First-principles data

Crystal & Space group & System & Method & Remark & Result \\
\hline
a-GaZnO (Ga:Zn = 1:1) & - & Ga atom (with a share of the trapped electrons; neighbours O at 1.93, 1.94 and 1.95 Å; nearest metal Zn at 2.51 Å; 1.57 Å from the defect) at an O vacancy (charge 0; the missing O was bonded to 2 Ga and 1 Zn; nearest metals Zn at 1.6 Å, Ga at 1.6 Å, Ga at 2.7 Å, Zn at 3.7 Å and Ga at 3.7 Å) & HSE06 ΔSCF on r²SCAN geometries & not checked against measurements; a learned potential made the glass & core-electron binding energy shift ΔCEBE of Ga 2p from the Ga mean in the defect-free film -0.56 eV \\
gas-phase dissociative ionization e⁻ + AlMe3(AsH3) → AlMe2(AsH3) + CH3⁺ + 2 e⁻ & - & - & ωB97M-V//ωB97X-D3(BJ) & not checked against measurements & 0 K thermochemical limit for the reaction 13.43 eV \\
Ir & Fm-3m & in biaxial tension in (100), equal strains in the plane, free along its normal & r²SCAN & past the first instability in r2SCAN & out-of-plane strain at 14% biaxial strain -15.4 % \\
diamond-cubic germanium & - & substitutional Pt, uncharged defects, concentration 1×10^20 cm^-3 & PBEsol (partly with r²SCAN force constants) + T-matrix and Boltzmann transport & the same calculation in r2SCAN missed its lab check; rough, as its electronic state depends on the k-points; the host's gap nearly or wholly closes in this functional; rough, as an atom is too loosely held to be harmonic; the force constants are rough & κ$_{L}$ (300 K, boundary MFP 20 nm) 5.16 W/m-K; κ$_{L}$ (300 K, boundary MFP 100 nm) 8.55 W/m-K; κ$_{L}$ (300 K, boundary MFP 1000 nm) 11.1 W/m-K \\
ZrCuGa & P63/mmc & r2SCAN structure & PBEsol + Boltzmann transport with a constant mean free path & not checked against measurements; the lattice has imaginary phonons at 295 K in one or more functionals & transverse orbital magnetoresistance Δρ/ρ at Bλ = 100 T nm (averaged over three axes) 1.8 %; transverse orbital magnetoresistance Δρ/ρ at Bλ = 1000 T nm (averaged over three axes) 35 %; orbital Δρ/ρ (B ∥ I, three-axis average, Bℓ = 100 T nm) 1.1 %; orbital Δρ/ρ (B ∥ I, three-axis average, Bℓ = 1000 T nm) 18 % \\
gaseous SnCl2(OMe2) & - & name: dichloro(dimethyl ether)tin & ωB97M-V//ωB97X-D3(BJ) & - & E(cation//cation) − E(cation//neutral) -0.53 eV \\
tBuCOOH adsorbed on amorphous Al2O3 with 7.2 OH per nm² & - & undissociated, 0.90 molecules/nm² & r²SCAN+rVV10 & not checked against measurements; one small patch, and a learned potential made the glass; the surface is metastable, as it has a lower form & adsorption energy E$_{ads}$ (negative = exothermic) -1.56 eV \\
non-crystalline SiO$_{2}$ with 4.1 surface OH groups per square nanometer & - & reaction O-H* + Ti(NMe2)4 → O-Ti(NMe2)3* + HNMe2 (Ti(NMe2)4 = tetrakis(dimethylamido)titanium) at a full inhibitor layer of acetic acid (bound by AcOH + OH* → C2H3O2* + H2O; 3.4 per nm²), 1.45 nm² supercell, gas pressure 10 Pa & transition-state theory on HSE06-D3(BJ)//r²SCAN+rVV10 & not checked against measurements; from a constrained structure, not a true saddle; one patch of a glass that a learned potential made; the slab has a lower form; with estimated vibrations & log k (base 10, k in s⁻¹) for the surface reaction from the adsorbed state at 250 °C -2.1 \\
monoclinic (P21/c) HfO2 with Mg on 9.38% of the cation sites and compensating vacancies on 4.69% of the O sites & - & stress-free, one quasi-random Hf29Mg3O61 cell & r²SCAN+rVV10 & - & mean Bader charge on Mg atoms 1.77 e; mean Bader charge on Hf atoms 2.71 e; mean Bader charge on O atoms -1.38 e \\
free pair of neutral scandium and niobium atoms & - & energetically most favorable electronic state identified & scalar-relativistic r²SCAN & - & HOMO energy at 2 Å -3.84 eV \\
CH$_{3}$CCH adsorbed on Si-terminated t-MoSi$_{2}$(112) & - & - & r²SCAN+rVV10//rev-vdW-DF2 & the same calculation in rev-vdW-DF2 missed its lab check & E$_{ads}$ (negative if bound) -2.33 eV; formation energy relative to CH$_{4}$(g) and H$_{2}$(g) 2.98 eV \\
reaction [Cu(H$_{2}$O)$_{4}$]⁺ + C$_{2}$H$_{3}$N$_{3}$ ⇌ [Cu(C$_{2}$H$_{3}$N$_{3}$)(H$_{2}$O)$_{2}$]⁺ + 2 H$_{2}$O in water & - & ligand, in any protonation state: 1,2,4-triazole & LC-ωPBE-D3(BJ)/SMD//B3LYP-D4 with no outer waters & the same calculation in ωB97M-V/SMD missed its lab check; the method's mean absolute error on like measurements is 8.8 log units & log stability constant (log₁₀ K) at 25 °C 7.1 \\
CaPtSi & Pnma & r2SCAN structure, axes b < a < c & r²SCAN with spin–orbit coupling & - & areal ballistic conductance for transport normal to the (111) plane 0.474 ×10¹⁵ S/m² \\
IGZO & P2/m & Si replacing Ga paired with a Zn antisite on the Ga site, Ga and Zn ordered in rows, charge +1, spin 1/2, about C1 symmetry, nucleus: Si with 4 O at 1.64 to 1.68 Å, part of the defect, 5.18 Å from the atom with the most spin & PBEsol on HSE06 geometries & - & integrated spin magnetization in the atom's Voronoi volume 0.000 electrons \\
hafnium disilicide & Cmcm & interstitial C & RPBE & not checked against measurements & formation energy relative to the most stable C site in the extreme Hf-rich limit, where a native defect has zero formation energy 0.68 eV; formation energy relative to the most stable C site in the extreme Si-rich limit, where a native defect has zero formation energy 0.77 eV; relative formation energy of C (most stable site = 0) at chemical potentials midway between the two limits 0.25 eV \\
decomposition of surface-bound CHNH to surface-bound CNH and hydrogen adatom on W(110) & - & - & RPBE//rev-vdW-DF2 & not checked against measurements & Δ$_{r}$E for separately adsorbed species 0.01 eV \\